Calculated properties

[r2SCAN+rVV10 with HSE06 band edges] AlF3 (10−10) (rhombohedral trifluoride structure) with an Au (001) overlayer: electron barrier = 2.68 eV
[r2SCAN with HSE06 band edges] Ta2Si/Si (111) Schottky junction, with interfacial Zn (remark: this method failed its lab check): electron barrier = 0.54 eV, hole barrier = 0.58 eV
[r2SCAN with HSE06 band edges] RuB2/AlAs (001) Schottky junction (remark: this method failed its lab check): electron barrier = 0.69 eV, hole barrier = 1.30 eV
[r2SCAN+rVV10 with HSE06 band edges] tetragonal Zr2Ni (110) deposited on trigonal TiS2 (0001) (remark: this method failed a lab check: a barrier's change between two metals on one substrate): electron barrier = 0.23 eV, hole barrier = 0.38 eV